Relaxed structures from a DFT study of the gas-phase reaction Hf(CH3O)(MeCp)2(CH3) + HOSiH2OSiH2OH → Hf(OSiH2OSiH2OH)(CH3O)(MeCp)2 + CH4; second reactant: a molecular model of a pair of neighbouring silanols, surface modeled: silica

They can include metastable forms and fragments. Learned potentials proposed many of the starting structures.

An intermediate (14 C, 26 H, 1 Hf, 4 O and 2 Si atoms, singlet), relaxed in ωB97X-D3(BJ):
47
pbc="F F F"
Hf 0.234 0.55 -0.08
C 2.727 -2.389 2.195
H 2.79 -1.524 2.871
H 3.71 -2.563 1.732
H 2.432 -3.278 2.769
C 2.646 -1.479 -1.771
H 1.846 -1.876 -2.41
H 2.733 -2.134 -0.894
H 3.594 -1.525 -2.33
C 2.357 -0.064 -1.363
C 1.662 0.9 -2.126
H 1.21 0.723 -3.102
C 1.652 2.131 -1.406
H 1.195 3.065 -1.733
C 2.331 1.922 -0.189
H 2.503 2.667 0.586
C 2.736 0.558 -0.142
H 3.286 0.077 0.666
C -2.553 2.532 0.977
H -2.194 3.334 0.316
H -3.099 2.995 1.814
H -3.259 1.911 0.409
C -1.413 1.708 1.5
C -1.444 0.323 1.798
H -2.305 -0.333 1.666
C -0.182 -0.055 2.334
H 0.099 -1.058 2.651
C 0.647 1.084 2.335
H 1.679 1.126 2.681
C -0.107 2.172 1.799
H 0.238 3.2 1.68
C -1.482 1.599 -2.598
H -2.483 2.061 -2.645
H -1.45 0.784 -3.342
H -0.74 2.363 -2.889
O -1.237 1.11 -1.305
O 0.072 -1.419 -0.311
H 1.981 -2.191 1.413
Si -0.75 -2.794 -0.141
H -0.032 -3.903 -0.815
H -0.917 -3.099 1.309
O -2.237 -2.701 -0.822
Si -3.624 -1.873 -0.555
H -3.884 -1.904 0.913
H -4.726 -2.545 -1.278
O -3.546 -0.337 -1.092
H -2.694 0.15 -1.075

The reactants' complex (14 C, 26 H, 1 Hf, 4 O and 2 Si atoms, singlet), relaxed in ωB97X-D3(BJ):
47
pbc="F F F"
Hf 0.514 0.782 0.291
C 0.66 -1.18 1.392
H 1.388 -1.145 2.221
H 0.968 -2.013 0.742
H -0.31 -1.451 1.842
C 3.424 -1.397 -0.073
H 2.845 -2.213 -0.528
H 3.463 -1.564 1.012
H 4.453 -1.453 -0.463
C 2.831 -0.06 -0.408
C 2.119 0.261 -1.588
H 1.812 -0.461 -2.346
C 1.869 1.66 -1.603
H 1.341 2.212 -2.382
C 2.43 2.212 -0.428
H 2.416 3.262 -0.143
C 2.993 1.15 0.326
H 3.504 1.242 1.286
C -2.602 2.505 -0.013
H -2.272 3.011 -0.932
H -3.352 3.152 0.471
H -3.099 1.563 -0.285
C -1.453 2.266 0.924
C -1.369 1.249 1.905
H -2.11 0.467 2.068
C -0.157 1.42 2.631
H 0.187 0.791 3.45
C 0.526 2.525 2.084
H 1.488 2.914 2.416
C -0.263 3.035 1.01
H -0.027 3.902 0.392
C -1.171 0.394 -2.431
H -1.988 -0.282 -2.731
H -0.317 0.219 -3.108
H -1.515 1.433 -2.561
O -0.813 0.147 -1.087
O -3.05 -1.106 -0.132
H -2.222 -0.642 -0.378
Si -2.972 -2.537 0.65
H -2.579 -2.343 2.072
H -4.323 -3.136 0.573
O -1.898 -3.566 -0.02
Si -0.584 -3.847 -0.943
H -0.897 -4.9 -1.936
H 0.509 -4.307 -0.048
O -0.127 -2.523 -1.793
H -0.269 -1.647 -1.395

The reactants' complex (14 C, 26 H, 1 Hf, 4 O and 2 Si atoms, singlet), relaxed in ωB97X-D3(BJ):
47
pbc="F F F"
Hf 0.511 0.824 0.333
C 0.883 -1.074 1.483
H 1.682 -0.971 2.238
H 1.168 -1.905 0.82
H -0.023 -1.388 2.027
C 3.549 -1.132 -0.172
H 2.992 -1.987 -0.58
H 3.673 -1.281 0.91
H 4.55 -1.125 -0.631
C 2.848 0.159 -0.475
C 2.063 0.427 -1.621
H 1.781 -0.316 -2.368
C 1.706 1.803 -1.62
H 1.102 2.313 -2.372
C 2.279 2.395 -0.47
H 2.197 3.442 -0.182
C 2.954 1.38 0.253
H 3.497 1.509 1.191
C -2.78 2.222 0.135
H -2.556 2.742 -0.808
H -3.572 2.793 0.647
H -3.183 1.226 -0.097
C -1.566 2.132 1.014
C -1.333 1.168 2.023
H -1.984 0.323 2.25
C -0.111 1.486 2.679
H 0.335 0.926 3.5
C 0.431 2.63 2.059
H 1.364 3.124 2.327
C -0.455 3.016 1.009
H -0.336 3.875 0.348
C -1.27 0.231 -2.288
H -0.458 0.094 -3.024
H -1.677 1.249 -2.406
H -2.073 -0.488 -2.524
O -0.805 0.018 -0.973
O -2.837 -1.429 0.15
H -2.074 -0.887 -0.14
Si -2.579 -2.886 0.846
H -2.084 -2.751 2.239
H -3.883 -3.588 0.833
O -1.464 -3.763 0.026
Si -0.797 -3.745 -1.468
H -1.892 -3.593 -2.464
H -0.061 -5.01 -1.679
O 0.296 -2.534 -1.633
H -0.008 -1.655 -1.343
